Relaxed structures from a DFT study of these cases:
- C on O's site with added H near the interface of amorphous SiO2 on amorphous InGaZnO4 (model 2)
- C on O's site near the interface of amorphous SiO2 on amorphous InGaZnO4 (model 2)

They can include metastable forms and reference structures, such as a clean host or a free molecule. Learned potentials proposed many of the starting structures, and made any amorphous part.

A periodic cell (CGa20HIn20O149Si35Zn20, charge +7), relaxed in r2SCAN:
246
Lattice="11 0 0 0 11 0 0 0 26.7144" pbc="T T T"
O 6.463 1.514 0.064
O 0.136 2.198 0.129
O 3.696 9.217 0.11
O 7.329 3.808 0.189
Zn 5.514 10.854 0.357
Zn 8.403 1.252 0.487
O 6.902 9.573 0.578
Zn 0.001 4.05 0.776
O 6.933 6.956 0.923
O 9.65 10.897 0.923
Zn 2.654 7.652 1.089
Ga 2.752 10.547 1.222
O 9.8 8.21 1.457
Zn 2.889 2.628 1.563
O 3.945 6.357 1.624
Zn 0.163 0.902 1.684
O 9.528 5.152 1.844
O 1.572 9.273 1.873
O 4.485 10.905 1.966
In 6.451 3.27 2.068
In 8.388 9.525 2.091
O 8.246 2.25 2.188
O 2.093 1.011 2.327
O 1.481 3.933 2.269
Zn 10.627 6.755 2.254
O 4.444 3.192 2.575
In 5.654 6.923 2.595
O 1.387 6.854 2.904
In 2.854 5.364 3.101
O 6.868 4.967 3.368
O 6.381 8.831 3.352
Ga 8.756 5.094 3.54
Ga 4.808 9.951 3.521
Ga 8.972 1.481 3.649
O 10.818 1.466 3.577
Ga 1.694 8.534 3.627
O 3.572 8.606 3.793
O 8.708 10.643 3.764
In 0.569 3.312 4.105
Zn 1.923 0.574 4.241
O 6.451 1.566 4.204
Zn 4.476 2.07 4.162
O 4.481 6.139 4.313
O 9.754 6.558 4.287
O 9.533 3.707 4.478
O 3.989 0.268 4.677
O 0.906 9.921 4.69
H 9.267 7.262 4.776
O 1.659 4.844 5.095
Ga 5.815 4.988 5.135
Zn 9.89 10.209 5.223
C 6.973 1.439 5.348
Zn 7.053 8.478 5.283
O 4.498 3.605 5.378
Ga 3.853 7.592 5.449
O 8.261 1.586 5.467
O 1.897 2.117 5.636
O 6.78 6.54 5.621
O 1.888 7.672 5.554
O 8.845 8.732 5.93
O 5.22 8.963 5.973
Ga 2.832 3.783 6.134
In 0.319 6.316 6.293
O 6.298 1.179 6.409
O 7.027 4.128 6.381
Ga 1.283 9.307 6.454
In 9.122 3.512 6.582
O 10.679 0.272 6.741
In 4.559 10.831 6.704
O 9.445 5.57 6.954
O 4.13 6.665 7.041
Ga 0.852 1.613 7.214
Ga 7.598 5.909 7.191
O 2.681 10.028 7.297
O 0.024 3.263 7.365
O 0.073 8.34 7.421
Zn 6.432 2.793 7.695
Zn 5.556 7.81 7.726
Ga 9.093 8.46 7.829
O 2.96 4.12 7.889
Zn 9.191 0.602 7.993
O 7.455 7.559 8.077
O 8.309 2.34 8.192
O 1.135 6.003 8.281
Ga 3.06 6.032 8.418
O 4.449 0.692 8.574
O 1.694 1.442 8.826
Zn 3.445 2.477 8.831
O 8.621 9.976 8.783
Zn 0.333 4.364 8.989
O 7.279 5.141 8.964
O 5.287 8.989 9.141
O 5.464 3.044 9.239
O 9.825 7.275 9.282
Ga 0.648 7.758 9.275
In 3.383 9.809 9.304
O 2.566 7.731 9.502
O 4.336 5.873 9.777
O 10.073 1.339 9.912
Ga 8.672 5.98 9.906
Ga 8.711 2.635 10.024
Ga 5.748 4.697 9.991
O 9.554 4.329 10.24
O 0.474 9.404 10.217
Zn 9.796 10.377 10.345
Ga 0.835 1.828 10.427
In 6.864 8.838 10.491
In 5.197 1.318 10.654
O 1.044 3.7 10.739
O 3.506 2.52 10.8
O 7.446 2.055 11.196
O 7.946 7.017 11.23
Ga 3.784 7.052 11.198
O 3.435 10.677 11.153
O 6.029 10.596 11.411
Ga 2.727 3.88 11.67
O 8.584 9.646 11.671
O 5.98 4.69 11.779
O 5.401 7.847 11.904
In 1.559 10.043 11.885
Zn 10.606 4.604 12.027
O 0.829 1.029 12.053
O 10.966 6.483 12.067
O 3.02 5.638 12.2
O 2.799 8.256 12.268
In 9.583 7.972 12.488
In 7.464 0.288 12.707
Zn 7.006 3.326 12.748
In 6.728 6.314 12.887
In 4.374 9.614 12.9
Zn 1.486 7.024 13.147
O 2.533 3.382 13.403
O 0.342 8.918 13.412
O 6.007 1.88 13.466
O 8.191 4.699 13.456
O 10.45 3.534 13.639
O 9.05 0.768 13.798
In 0.947 2.018 13.903
O 2.416 10.431 13.86
O 8.223 7.405 13.958
O 5.691 10.518 14.198
In 3.42 4.992 14.341
O 5.253 6.133 14.406
Si 9.228 4.111 14.604
Si 1.127 9.794 14.605
Si 5.542 1.043 14.815
O 0.139 0.022 14.997
O 2.108 6.498 14.997
Si 9.493 10.991 15.131
O 8.85 9.519 15.157
O 4.063 1.447 15.299
O 8.371 2.994 15.372
Si 8.166 8.092 15.449
O 4.011 8.162 15.545
O 1.58 2.413 15.743
O 9.828 5.127 15.714
Si 5.277 7.15 15.725
O 6.589 8.054 15.807
O 1.437 8.882 15.867
O 6.583 1.248 16.027
Si 2.517 7.702 16.066
Si 3.082 2.34 16.232
O 3.796 3.913 16.187
O 9.139 0.741 16.491
Si 8.001 1.882 16.497
O 8.988 7.369 16.603
O 5.034 6.137 16.944
Si 9.345 5.868 17.103
Si 4.575 4.678 17.472
O 2.595 7.389 17.618
O 8.022 5.141 17.67
O 3.088 1.901 17.759
O 5.829 3.792 17.879
O 8.026 2.498 17.967
O 10.427 5.969 18.278
Si 7.352 3.882 18.433
O 0.697 0.738 18.497
O 3.541 4.813 18.669
Si 1.973 1.701 18.917
Si 2.492 7.874 19.175
O 9.783 9.748 19.337
O 1.371 3.115 19.407
O 2.925 9.408 19.414
O 0.991 7.568 19.635
Si 10.805 10.994 19.642
Si 10.808 6.492 19.777
O 7.441 3.981 20.029
O 2.839 0.981 20.09
O 3.462 7.005 20.102
Si 3.761 5.439 20.162
O 9.929 1.083 20.493
O 9.643 7.359 20.519
O 0.228 5.173 20.642
O 5.303 5.378 20.557
Si 2.487 10.473 20.562
Si 9.254 8.927 20.669
O 0.894 10.385 20.688
Si 1.308 3.965 20.775
O 7.661 9.001 21.02
O 2.76 4.617 21.125
Si 6.489 4.533 21.203
Si 9.406 0.523 21.92
O 1.002 2.895 21.969
O 5.763 3.313 21.988
O 9.768 9.887 21.962
O 3.079 10.227 22.043
O 7.788 0.501 22.074
O 7.338 5.49 22.164
Si 7.213 9.976 22.249
O 5.62 9.961 22.254
Si 4.345 10.64 22.914
O 4.535 1.226 23.09
O 10.059 1.446 23.091
Si 0.435 2.258 23.308
Si 5.123 2.69 23.288
O 9.57 4.853 23.42
Si 8.248 5.818 23.424
O 8.944 7.296 23.378
O 7.691 9.538 23.776
O 3.881 3.548 23.982
O 0.885 6.104 24.143
O 1.321 1.257 24.284
Si 8.888 8.598 24.32
O 6.329 2.694 24.421
O 0.449 3.473 24.417
Si 10.787 4.939 24.438
O 4.178 10.073 24.453
O 3.133 7.572 24.709
O 7.436 5.562 24.795
O 10.251 9.275 24.823
Si 1.972 6.571 25.232
Si 4.104 8.718 25.301
Si 3.475 3.805 25.502
O 5.58 8.068 25.52
O 2.667 5.166 25.805
O 8.284 7.953 25.777
Si 1.312 1.537 25.865
Si 6.261 2.982 25.971
O 10.329 5.126 26.023
O 2.634 2.53 26.256
O 4.837 3.665 26.411
O 1.263 7.353 26.494
Si 6.85 8.146 26.479
O 1.526 0.055 26.573
In 8.38 5.657 26.589
In 10.982 9.192 26.69

A periodic cell (CGa20HIn20O149Si35Zn20, charge +7), relaxed in r2SCAN:
246
Lattice="11 0 0 0 11 0 0 0 26.7144" pbc="T T T"
O 7.422 3.863 0.138
In 0.016 9.059 0.065
O 0.166 2.148 0.185
O 3.562 8.952 0.168
Zn 5.712 0.054 0.38
Zn 8.562 1.224 0.427
O 6.923 9.591 0.614
Zn 0.009 4.011 0.843
O 6.889 6.96 0.936
O 9.724 10.814 0.947
Zn 2.651 7.389 1.114
Ga 2.77 10.414 1.167
O 9.756 8.078 1.528
Zn 2.966 2.53 1.649
Zn 0.233 0.79 1.746
O 3.97 6.089 1.689
O 4.52 10.819 1.818
O 9.544 5.098 1.918
O 1.452 9.272 1.854
In 6.487 3.455 1.956
O 8.077 2.136 2.125
In 8.426 9.509 2.124
O 2.138 0.909 2.362
O 1.516 3.819 2.374
O 4.632 2.901 2.546
Zn 10.629 6.725 2.488
In 5.61 6.907 2.599
O 1.494 6.826 2.862
In 2.862 5.262 3.263
O 6.434 8.794 3.329
O 6.908 5.002 3.426
Ga 4.878 9.916 3.406
O 10.698 1.393 3.612
Ga 1.752 8.531 3.583
Ga 8.823 1.619 3.667
Ga 8.82 5.114 3.654
O 3.626 8.589 3.668
O 8.68 10.689 3.784
In 0.541 3.192 4.178
Zn 2.296 0.547 4.259
Zn 4.868 2.018 4.273
O 4.517 6.189 4.368
O 9.927 6.424 4.426
O 9.389 3.529 4.492
O 4.252 0.218 4.623
O 6.841 1.597 4.635
O 1.094 9.982 4.642
Zn 10.242 10.653 4.879
O 4.436 3.697 5.135
O 1.655 4.738 5.154
Ga 5.837 4.988 5.169
Zn 6.992 8.42 5.234
H 9.236 7.885 5.395
Ga 3.813 7.584 5.46
O 1.895 7.713 5.517
C 7.372 0.965 5.621
O 1.916 2.03 5.625
O 6.811 6.502 5.736
O 8.645 1.288 5.828
O 8.833 8.633 5.898
O 5.185 8.837 5.928
Ga 2.909 3.618 6.131
In 0.282 6.275 6.156
O 6.857 0.106 6.358
O 6.893 4.056 6.533
Ga 1.224 9.415 6.473
In 9.009 3.458 6.639
O 10.931 0.047 6.76
In 4.701 10.712 6.757
O 9.385 5.493 7.128
O 4.12 6.669 7.101
Ga 0.937 1.531 7.251
O 4.65 1.656 7.332
Ga 7.518 5.835 7.31
O 2.742 9.983 7.315
O 10.964 3.108 7.351
O 0.066 8.267 7.367
Zn 5.524 7.856 7.711
Zn 9.141 0.556 7.776
Zn 6.266 2.598 7.845
Ga 9.129 8.398 7.841
O 2.988 4.055 7.87
O 1.135 5.973 8.203
O 7.42 7.593 8.21
O 8.202 2.268 8.262
Ga 3.07 5.895 8.387
O 8.701 9.964 8.706
O 1.895 1.321 8.796
Zn 3.613 2.443 8.817
O 5.215 9.437 8.792
Zn 0.233 4.37 8.879
O 7.171 5.156 9.073
Ga 0.683 7.67 9.178
In 3.163 9.682 9.342
O 9.85 7.321 9.351
O 2.608 7.594 9.551
O 10.278 1.369 9.747
O 5.537 2.812 9.669
O 4.246 5.679 9.846
Ga 8.622 6.03 9.898
Ga 8.875 2.613 9.98
O 0.761 9.451 10.017
O 9.558 4.404 10.14
Ga 5.722 4.584 10.122
Zn 10.025 10.412 10.126
In 6.871 9.011 10.257
Ga 1.053 1.852 10.389
O 0.979 3.75 10.682
O 3.203 2.44 10.793
O 6.3 10.832 11.117
Ga 3.708 7.016 11.162
O 7.885 7.132 11.178
O 3.508 10.609 11.173
In 4.913 1.352 11.284
O 7.968 2.252 11.471
O 8.793 9.71 11.475
Ga 2.607 3.951 11.634
O 5.309 7.926 11.752
Zn 10.509 4.609 11.949
O 5.933 4.708 11.913
In 1.552 10.059 11.912
O 0.833 1.034 12.028
O 10.903 6.488 12.099
O 2.949 5.661 12.233
O 2.699 8.216 12.29
In 7.772 0.362 12.409
In 9.541 8.004 12.422
Zn 7.118 3.4 12.792
In 6.698 6.42 12.817
O 5.801 1.951 13.228
Zn 1.404 6.98 13.187
In 4.236 9.35 13.181
O 2.544 3.369 13.361
O 8.258 4.878 13.43
O 0.27 8.973 13.387
O 10.46 3.605 13.621
O 9.063 0.803 13.825
In 0.899 2.055 13.871
O 8.124 7.588 13.9
O 2.375 10.395 13.906
O 5.594 10.567 14.031
In 3.429 4.982 14.31
O 5.22 6.229 14.342
Si 5.465 1.079 14.634
Si 9.249 4.217 14.574
Si 1.046 9.792 14.618
O 2.111 6.48 15.016
O 0.115 0.037 15.054
Si 9.469 0.041 15.172
O 4.024 1.489 15.23
O 8.296 3.106 15.254
O 8.808 9.591 15.262
O 3.959 8.227 15.438
Si 8.109 8.163 15.439
O 1.542 2.43 15.709
O 9.858 5.144 15.747
Si 5.236 7.199 15.684
O 6.569 1.331 15.776
O 6.529 8.12 15.813
O 1.344 8.832 15.848
Si 2.481 7.714 16.056
Si 3.043 2.352 16.201
O 3.744 3.936 16.173
Si 7.932 1.982 16.377
O 9.101 0.88 16.468
O 8.934 7.375 16.543
O 4.932 6.182 16.874
Si 9.312 5.903 17.104
Si 4.491 4.732 17.459
O 7.972 5.187 17.641
O 2.658 7.494 17.611
O 3.054 1.908 17.727
O 7.893 2.556 17.859
O 5.754 3.878 17.876
O 10.372 6.019 18.291
Si 7.284 3.938 18.405
O 0.694 0.749 18.534
O 3.476 4.891 18.664
Si 1.974 1.716 18.928
Si 2.499 7.925 19.189
O 1.38 3.128 19.43
O 9.805 9.758 19.39
O 2.933 9.451 19.453
O 0.987 7.592 19.585
Si 10.815 0.013 19.699
Si 10.807 6.518 19.786
O 7.412 4.004 19.998
O 2.871 1.016 20.088
O 3.447 7.044 20.125
Si 3.747 5.477 20.175
O 9.921 1.095 20.536
O 5.299 5.415 20.536
O 0.242 5.196 20.631
O 9.664 7.377 20.563
Si 2.52 10.523 20.607
Si 9.266 8.941 20.724
O 0.925 10.44 20.745
Si 1.311 3.98 20.801
O 2.764 4.638 21.139
O 7.675 9.007 21.091
Si 6.454 4.523 21.194
O 5.661 3.282 21.882
Si 9.409 0.527 21.968
O 0.998 2.923 22.005
O 9.796 9.899 22.002
O 7.791 0.496 22.128
O 3.131 10.292 22.077
O 7.304 5.409 22.221
Si 7.235 9.965 22.34
O 5.643 9.888 22.413
Si 4.368 10.619 23.029
O 10.084 1.434 23.134
O 4.659 1.189 23.216
Si 0.457 2.253 23.348
Si 5.154 2.702 23.266
O 8.91 7.283 23.398
O 9.555 4.839 23.466
Si 8.225 5.795 23.469
O 7.774 9.564 23.852
O 3.897 3.506 23.99
O 0.903 6.033 24.138
O 1.372 1.271 24.311
O 6.436 2.889 24.284
Si 8.927 8.562 24.377
O 0.423 3.44 24.472
Si 10.778 4.91 24.482
O 4.092 10.048 24.553
O 3.155 7.498 24.664
O 7.449 5.591 24.861
O 10.322 9.156 24.89
Si 2.004 6.5 25.214
Si 4.063 8.649 25.348
Si 3.542 3.754 25.529
O 5.587 8.103 25.529
O 2.739 5.123 25.804
O 8.287 7.952 25.832
Si 1.364 1.521 25.905
Si 6.411 3.033 25.857
O 10.352 5.103 26.072
O 2.679 2.519 26.312
O 4.946 3.585 26.379
O 6.715 1.508 26.48
O 1.279 7.239 26.488
Si 6.836 8.169 26.512
O 1.603 0.036 26.563
In 8.45 5.749 26.648

A periodic cell (CGa20HIn20O149Si35Zn20, charge +5), relaxed in r2SCAN:
246
Lattice="11 0 0 0 11 0 0 0 26.7144" pbc="T T T"
O 3.326 9.023 0.095
Zn 8.771 1.049 0.242
O 6.989 4.008 0.355
Zn 5.713 0.166 0.663
O 6.886 9.681 0.662
Zn 10.123 3.521 0.802
O 9.618 10.419 0.785
O 6.946 7.18 0.97
O 9.825 7.727 1.033
Ga 2.571 10.485 1.103
Zn 2.584 7.554 1.207
Zn 2.042 2.7 1.537
Zn 0.012 6.211 1.451
O 3.96 6.324 1.725
O 0.703 4.15 1.804
O 9.178 5.192 1.783
O 4.285 10.889 1.805
O 1.351 9.264 1.937
O 8.739 2.319 2.015
Zn 0.035 10.863 2.037
In 8.513 9.049 2.054
O 1.688 0.885 2.23
In 6.718 3.215 2.329
In 5.643 7.029 2.634
O 1.356 6.785 2.937
O 2.882 3.353 3.191
In 2.972 5.449 3.336
O 6.273 8.937 3.332
O 9.466 10.64 3.372
Ga 9.283 1.488 3.532
O 6.821 5.354 3.533
Ga 8.672 5.665 3.455
Ga 4.749 10.131 3.481
O 8.863 7.526 3.686
Ga 1.585 8.539 3.682
Zn 4.598 2.488 3.763
In 0.514 3.806 3.834
O 3.456 8.802 3.815
Zn 1.899 0.893 4.239
O 6.836 0.337 4.301
O 10.933 1.892 4.282
O 4.036 0.619 4.417
O 9.705 4.588 4.536
O 4.52 6.422 4.465
H 8.954 7.891 4.594
O 0.958 10.062 4.723
O 8.24 1.841 5.133
C 7.096 1.145 5.207
O 1.715 4.879 5.242
Zn 6.913 8.829 5.233
Zn 10.013 10.402 5.205
O 4.666 3.795 5.332
Ga 5.877 5.277 5.255
Ga 3.756 7.88 5.503
O 1.75 7.795 5.572
O 8.721 9.129 5.916
O 2.387 1.938 6.029
O 5.105 9.252 5.95
Ga 2.985 3.75 6.114
O 6.661 6.899 6.131
O 6.34 1.349 6.23
In 9.261 3.648 6.406
O 7.197 4.389 6.353
In 4.333 0.229 6.484
In 0.52 6.297 6.464
Ga 1.169 9.508 6.555
O 10.881 0.229 6.868
O 9.619 5.674 7.078
O 3.979 6.905 7.068
Ga 1.005 1.692 7.267
O 2.735 10.013 7.268
O 0.091 3.3 7.367
Ga 7.77 6.003 7.352
Zn 6.535 2.915 7.492
Zn 5.614 7.882 7.548
O 0.021 8.382 7.556
Ga 9.154 8.802 7.703
O 3.093 4.202 7.865
Zn 9.371 0.802 8.052
O 8.418 2.49 8.068
O 1.234 6.07 8.425
O 4.513 0.736 8.498
Ga 3.148 6.054 8.454
O 8.123 7.515 8.479
O 8.698 10.188 8.78
O 1.767 1.545 8.921
Zn 3.508 2.567 8.853
Zn 0.339 4.425 9.033
O 7.368 5.197 9.038
O 5.596 3.101 9.091
O 5.51 8.91 9.058
In 3.618 9.822 9.207
Ga 0.796 7.891 9.396
O 2.701 7.822 9.6
O 4.407 5.891 9.802
O 10.074 1.465 9.933
Ga 8.716 2.798 9.938
Ga 8.812 6.184 9.885
Ga 5.819 4.706 9.993
O 0.641 9.671 10.071
O 9.63 4.421 10.238
O 10.334 7.215 10.231
Zn 9.883 10.442 10.369
In 5.38 1.378 10.502
Ga 0.832 1.894 10.455
In 6.968 8.819 10.509
O 3.741 2.634 10.801
O 1.124 3.746 10.785
O 7.479 2.143 11.123
O 3.562 10.654 11.092
Ga 3.816 7.091 11.214
O 7.932 7.018 11.267
O 6.142 10.642 11.317
O 8.685 9.646 11.65
Ga 2.824 3.896 11.682
O 5.997 4.709 11.798
In 1.667 10.101 11.823
O 5.426 7.901 11.902
O 0.891 1.067 12.057
Zn 10.663 4.59 12.057
O 3.092 5.658 12.221
O 2.825 8.267 12.339
In 9.692 7.883 12.393
In 7.538 0.288 12.662
Zn 7.031 3.352 12.737
O 10.927 6.287 12.791
In 4.431 9.651 12.849
In 6.763 6.339 12.906
Zn 1.559 7.063 13.272
O 0.384 9.025 13.32
O 2.599 3.389 13.411
O 6.132 1.868 13.492
O 8.192 4.71 13.514
O 10.41 3.425 13.647
O 9.067 0.716 13.836
O 2.478 10.504 13.832
In 0.994 2.031 13.909
O 8.229 7.511 13.918
O 5.753 10.505 14.16
In 3.479 5.016 14.334
O 5.287 6.197 14.432
Si 1.181 9.835 14.536
Si 9.235 4.067 14.619
Si 5.625 1.017 14.806
O 0.204 0.053 15.002
O 2.217 6.49 15.105
Si 9.56 10.976 15.167
O 4.149 1.447 15.292
O 8.974 9.494 15.308
O 8.326 2.988 15.402
Si 8.212 8.086 15.443
O 4.063 8.223 15.645
O 1.658 2.436 15.737
O 9.869 5.011 15.773
Si 5.32 7.198 15.759
O 6.637 8.093 15.838
O 1.478 8.893 15.786
O 6.636 1.154 16.056
Si 2.563 7.745 16.114
Si 3.163 2.351 16.205
O 3.892 3.914 16.164
O 9.224 0.777 16.509
Si 8.025 1.853 16.515
O 8.961 7.256 16.577
O 5.074 6.165 16.972
Si 9.395 5.802 17.123
Si 4.615 4.696 17.467
O 3.129 1.92 17.74
O 2.554 7.492 17.681
O 8.146 5.073 17.849
O 5.865 3.825 17.908
O 8.006 2.435 18.002
O 10.545 6.017 18.223
O 0.709 0.724 18.391
Si 7.373 3.82 18.512
O 3.517 4.808 18.615
Si 1.955 1.716 18.837
O 9.786 9.718 19.172
O 1.297 3.111 19.323
Si 2.5 7.88 19.26
O 2.917 9.409 19.546
Si 10.763 10.998 19.508
Si 10.797 6.482 19.762
O 1.028 7.516 19.784
O 2.794 1.023 20.043
O 7.37 3.818 20.119
Si 3.703 5.383 20.132
O 3.521 6.973 20.095
O 9.809 1.083 20.273
O 9.577 7.362 20.396
Si 9.162 8.927 20.488
O 0.1 5.12 20.613
O 5.218 5.197 20.569
O 0.816 10.46 20.63
Si 2.414 10.55 20.583
Si 1.198 3.923 20.718
O 7.55 8.995 20.779
O 2.636 4.608 21.06
Si 6.37 4.353 21.269
Si 9.223 0.536 21.685
O 7.597 0.494 21.757
O 9.624 9.915 21.76
O 0.899 2.819 21.883
Si 7.051 9.963 22.004
O 5.617 3.144 22.051
O 5.453 9.848 22.087
O 2.949 10.426 22.092
O 7.151 5.329 22.256
O 9.834 1.452 22.876
Si 4.286 10.529 22.95
Si 0.249 2.167 23.189
O 8.671 7.308 23.222
O 4.766 1.009 23.377
Si 5.104 2.568 23.434
O 9.44 4.894 23.429
Si 8.089 5.806 23.448
O 7.573 9.624 23.534
O 1.053 1.088 24.148
O 3.726 3.247 24.063
Si 8.697 8.632 24.129
O 0.237 3.337 24.321
O 0.803 5.894 24.282
O 3.969 9.807 24.373
O 6.282 2.887 24.537
Si 10.612 4.798 24.496
O 10.152 9.192 24.523
O 3.062 7.297 24.803
O 7.337 5.662 24.858
Si 1.955 6.252 25.343
Si 3.914 8.561 25.355
Si 3.296 3.42 25.595
O 8.092 8.17 25.624
Si 0.933 1.276 25.748
O 5.432 8.088 25.651
O 2.673 4.88 25.889
Si 6.201 2.939 26.129
O 10.091 4.904 26.052
O 2.188 2.326 26.254
In 10.836 8.955 26.39
O 1.301 10.817 26.424
O 10.574 1.833 26.495
O 4.598 3.058 26.54
Si 6.754 8.324 26.49
O 1.216 7.005 26.62
O 6.831 1.501 26.7
In 8.24 5.786 26.654

A periodic cell (CGa20HIn20O149Si35Zn20, charge +7), relaxed in r2SCAN:
246
Lattice="11 0 0 0 11 0 0 0 26.7144" pbc="T T T"
Zn 8.742 0.87 0.13
O 6.852 1.571 0.075
O 3.347 8.905 0.133
O 6.855 4.144 0.329
Zn 10.282 3.32 0.538
Zn 5.643 0.234 0.603
O 6.868 9.794 0.556
O 9.627 10.261 0.778
O 9.819 7.485 0.959
O 7.012 7.346 1.051
Ga 2.528 10.386 1.062
Zn 2.67 7.389 1.196
Zn 0.139 6.054 1.347
Zn 2.032 2.62 1.493
O 0.627 4.093 1.727
O 4.218 10.904 1.748
O 4.055 6.206 1.772
O 8.944 2.266 1.852
O 8.938 5.118 1.889
O 1.269 9.178 1.894
In 8.479 8.964 1.977
Zn 0 10.761 2.038
O 1.626 0.812 2.204
In 7.397 3.659 2.211
In 5.657 7.095 2.652
O 1.426 6.678 2.892
O 2.841 3.333 3.112
Ga 9.428 1.524 3.434
O 6.267 9.066 3.36
Ga 4.632 10.08 3.386
O 9.358 10.687 3.378
In 3.096 5.412 3.455
O 6.853 5.357 3.587
Ga 8.728 5.821 3.568
Ga 1.542 8.457 3.646
O 6.369 2.296 3.676
O 8.902 7.652 3.705
In 0.545 3.884 3.784
O 3.404 8.756 3.758
Zn 4.303 2.405 4.01
Zn 1.768 0.842 4.228
O 10.989 1.958 4.281
O 4.003 0.516 4.418
O 4.596 6.542 4.473
O 9.766 4.683 4.557
H 8.926 8.072 4.614
O 0.882 10.015 4.672
C 6.937 1.996 4.819
O 8.244 2.058 4.877
O 4.487 3.981 5.217
O 1.705 4.899 5.249
Zn 9.941 10.398 5.202
Ga 5.852 5.328 5.308
Zn 6.846 8.801 5.306
O 1.73 7.782 5.533
Ga 3.714 7.912 5.538
O 6.269 1.671 5.83
O 8.677 9.105 5.907
O 2.409 1.942 6.014
O 5.063 9.253 5.968
Ga 2.907 3.794 6.21
O 6.662 6.901 6.161
In 9.296 3.685 6.428
O 7.155 4.372 6.358
In 4.234 0.194 6.492
In 0.498 6.32 6.492
Ga 1.111 9.516 6.538
O 10.89 0.237 6.815
O 3.968 6.846 7.046
O 9.59 5.69 7.081
Ga 1.016 1.69 7.277
O 0.139 3.32 7.349
O 2.694 9.945 7.262
Ga 7.749 5.989 7.396
O 10.99 8.363 7.519
Zn 6.564 2.909 7.575
Zn 5.569 7.833 7.612
Ga 9.127 8.767 7.72
O 3.107 4.195 7.942
O 8.44 2.474 8.019
Zn 9.395 0.784 8.055
O 4.53 0.729 8.434
O 1.231 6.066 8.427
Ga 3.146 6.08 8.503
O 8.07 7.507 8.496
O 8.721 10.18 8.764
O 1.785 1.517 8.917
Zn 3.549 2.516 8.883
O 5.589 3.071 9.142
Zn 0.37 4.422 9.071
O 7.377 5.147 9.051
O 5.495 8.909 9.078
In 3.62 9.842 9.242
Ga 0.799 7.896 9.418
O 2.703 7.811 9.59
O 4.454 5.922 9.807
O 10.095 1.458 9.899
Ga 8.738 2.786 9.944
Ga 8.812 6.163 9.917
Ga 5.824 4.693 10.034
O 0.659 9.681 10.061
O 9.649 4.412 10.225
O 10.301 7.247 10.193
Zn 9.882 10.42 10.38
Ga 0.852 1.869 10.466
In 6.94 8.792 10.552
In 5.396 1.421 10.695
O 3.716 2.608 10.831
O 1.131 3.721 10.793
O 7.506 2.155 11.127
O 3.573 10.653 11.129
O 7.917 6.988 11.284
Ga 3.834 7.075 11.254
O 6.168 10.635 11.325
Ga 2.817 3.887 11.715
O 8.689 9.619 11.654
O 6.003 4.672 11.829
In 1.663 10.091 11.844
O 5.425 7.895 11.948
O 0.882 1.053 12.069
Zn 10.668 4.558 12.086
O 3.106 5.643 12.234
O 2.81 8.251 12.337
In 9.685 7.868 12.422
In 7.537 0.201 12.728
O 10.949 6.285 12.728
Zn 7.087 3.327 12.772
In 6.767 6.307 12.945
In 4.394 9.608 12.938
Zn 1.556 7.048 13.307
O 0.38 9.011 13.331
O 6.093 1.848 13.436
O 2.587 3.381 13.436
O 8.226 4.705 13.511
O 10.428 3.419 13.672
O 9.067 0.733 13.849
In 0.995 2.012 13.943
O 8.229 7.498 13.934
O 2.472 10.478 13.855
O 5.762 10.505 14.169
In 3.471 4.995 14.378
O 5.278 6.179 14.446
Si 9.257 4.075 14.642
Si 1.166 9.817 14.559
Si 5.613 1.03 14.797
O 0.197 0.044 15.013
O 2.206 6.478 15.127
Si 9.551 10.983 15.184
O 4.137 1.446 15.282
O 8.946 9.505 15.292
O 8.336 3.005 15.418
Si 8.202 8.089 15.459
O 4.048 8.219 15.62
O 1.66 2.429 15.766
O 9.883 5.04 15.775
Si 5.307 7.194 15.767
O 6.623 8.091 15.835
O 1.457 8.873 15.806
O 6.635 1.191 16.028
Si 2.557 7.739 16.136
Si 3.166 2.336 16.233
O 3.896 3.898 16.198
O 9.212 0.781 16.523
Si 8.023 1.869 16.53
O 8.955 7.272 16.595
O 5.048 6.171 16.981
Si 9.408 5.819 17.136
Si 4.615 4.699 17.495
O 2.582 7.509 17.704
O 3.146 1.88 17.759
O 5.879 3.851 17.936
O 8.173 5.075 17.866
O 7.998 2.439 18.019
O 10.569 6.041 18.218
O 0.723 0.701 18.422
Si 7.387 3.834 18.534
O 3.523 4.804 18.647
Si 1.969 1.698 18.859
O 9.802 9.701 19.201
O 1.313 3.103 19.317
Si 2.515 7.883 19.289
Si 10.775 10.982 19.539
O 2.926 9.41 19.591
Si 10.81 6.484 19.765
O 1.039 7.519 19.803
O 2.798 1.024 20.084
O 7.387 3.838 20.145
O 3.531 6.968 20.124
Si 3.704 5.379 20.164
O 9.803 1.06 20.297
O 9.583 7.343 20.414
Si 9.166 8.904 20.502
O 0.099 5.113 20.605
O 5.209 5.178 20.628
Si 2.42 10.55 20.624
Si 1.199 3.921 20.704
O 0.82 10.463 20.681
O 7.552 8.966 20.798
O 2.627 4.603 21.083
Si 6.377 4.336 21.298
Si 9.214 0.509 21.701
O 7.588 0.466 21.785
O 9.616 9.886 21.793
O 0.877 2.821 21.87
Si 7.052 9.932 22.017
O 5.652 3.1 22.074
O 5.457 9.795 22.136
O 2.961 10.429 22.138
O 7.135 5.303 22.323
O 9.83 1.419 22.901
Si 4.301 10.501 22.987
Si 0.257 2.128 23.156
O 8.725 7.274 23.255
O 4.821 0.962 23.446
O 9.451 4.841 23.437
Si 5.126 2.53 23.45
Si 8.116 5.78 23.471
O 7.584 9.595 23.557
O 1.11 1.029 24.058
O 3.722 3.187 24.06
Si 8.735 8.623 24.117
O 0.253 3.271 24.336
O 0.822 5.846 24.256
O 3.976 9.78 24.427
Si 10.642 4.741 24.471
O 6.266 2.898 24.586
O 10.184 9.173 24.555
O 3.102 7.23 24.777
O 7.422 5.662 24.919
Si 1.995 6.182 25.294
Si 3.928 8.499 25.357
Si 3.272 3.336 25.581
O 8.113 8.182 25.642
Si 0.96 1.133 25.65
O 5.443 8.011 25.664
O 2.662 4.804 25.886
O 10.148 4.86 26.065
O 2.147 2.238 26.227
Si 6.156 2.959 26.171
O 1.339 10.689 26.344
O 10.552 1.617 26.358
In 10.911 8.816 26.384
Si 6.75 8.394 26.457
O 4.545 2.962 26.571
In 8.391 5.968 26.647
O 1.276 6.947 26.588
